Computed values

Formula; Space group; Functional; Net magnetic moment [μB per atom]
KSe2V; No. 71; r2SCAN+rVV10; 0.0
F2Ni; No. 166; DFT-PBE; 0.7